First-principles data

Crystal, Symmetry, System, Functional, Net moment [μB per atom]
NiInBa2O5, Fmmm, -, PBE+U, 0.1
FeRuV2, P4/mmm, "under biaxial strain of +1.6% in the (100) plane, other dimensions fixed", DFT-PBE, 0.3